Calculated properties

Crystal  Space group  System  Method  Remark  Result
Lu-substituted Ga0.75Sc0.25N in the rocksalt structure (Lu cation-site fraction 16.7%)  -  fully relaxed, single Ga28Sc12Lu8N48 SQS  HSE06 on r2SCAN+rVV10 geometries  this method missed its lab check  theoretical bandgap energy (counting any defect levels) 2.59 eV
diffusion of the Al vacancy along the coincidence interface of Al3Sc(111) with O-terminated α-quartz SiO2(0001)  -  3:4 surface unit cells, twist angle 30°, in-plane strain in SiO2 of 1.7% and 1.7%  RPBE  the same calculation in r2SCAN missed its lab check; an idealized interface; a lower structure may exist  migration barrier Em, [10-1] direction 1.70 eV; migration barrier Em, [-12-1] direction 1.70 eV; excess migration barrier over bulk for the easiest direction 0.79 eV; migration barrier in the easiest direction minus the bulk's, plus the segregation energy -0.91 eV
I2* -> 2 I* on Si-terminated NiSi2(111)  -  -  rev-vdW-DF2  this method missed its lab check; no saddle was found on the path  barrier along the proposed path, relative to the adsorbed reactant 0.01 eV; top of the proposed energy profile, with the gas-phase reactant as the zero of energy -0.95 eV
reaction Ru(chd)(CO)3* → Ru(cyclo[CH2CHCHCHCHCH])(CO)3* + H* on Ru(0001) precovered with 5.0 O per nm²  -  1.59 nm² cell, chd: 1,3-cyclohexadiene  optB88-vdW//rev-vdW-DF2  the same calculation in rev-vdW-DF2 missed its lab check on clean surfaces' barriers; the barrier may be too high, as the path starts above the reactants' lowest state; it binds differently on the clean surface  change in transition-state energy from the clean surface, with both energies relative to the gas 1.20 eV
titanium disilicide  Fddd  Li diffusing by the vacancy mechanism, substituting for Si, as a complex with a vacant Si site, axes ordered a < b < c  DFT (r2SCAN)  -  net atomic charge of Li from Bader analysis, lowest-energy state 0.84 e; local magnetic moment on Li in the most stable configuration 0.0 μ_B; ground-state relaxation volume 3.5 Å3; d_min(Li-Ti) in the lowest-energy configuration 2.59 angstrom; d_min(Li-Si) in the lowest-energy configuration 2.62 angstrom
carbon  Fd-3m  As_C center, charge 0, spin 1/2, about C3v symmetry, nucleus: As with 4 C at 1.77 to 1.79 Å, part of the defect and with the most spin  r2SCAN on HSE06 geometries  the cell is far too small for this state; the isotropic part lacks core polarization; in a test radical the isotropic part was over 25% off the all-electron value  ⁷⁵As isotropic hfcc 13.2 MHz; ⁷⁵As anisotropic HFCC (A∥ − A_iso)/2 26.4 MHz
reaction dmap* → CH3N(CH3)CH2C(CH3)O* + H* on Ni/Si-terminated NiSi(111) precovered with 10.4 O per nm²  -  1.16 nm² cell, dmap: 1-dimethylamino-2-propoxide  optB88-vdW//rev-vdW-DF2  the same calculation in rev-vdW-DF2 missed its lab check on clean surfaces' barriers; the layer has a lower arrangement that the search missed; the surface itself rearranges; the layer rearranges into a lower form than its reference; the search may have missed a lower arrangement of the layer; may include a further rebuilding of the surface  change in transition-state energy from the clean surface, with both energies relative to the gas -0.24 eV
TiN(111) with a complete NH monolayer at the would-be N positions  -  surface N atom (bonded to 3 Ti, and to Hf of the adsorbate; level with the adsorbate-free surface's top heavy atom) beside the adsorbed product of the step N-H* + HfCl4 → N-HfCl3* + HCl, adsorbed at a surface density of 1.08 × 10¹⁴ per cm²  PBEsol ΔSCF on r2SCAN+rVV10 geometries  its lab check passed, but had no case like this; an idealized termination; the product may have lower forms  N 1s core-level binding energy relative to EF (calibrated against one experimental peak) 396.20 eV; N 1s core-level shift with respect to the substrate line -1.23 eV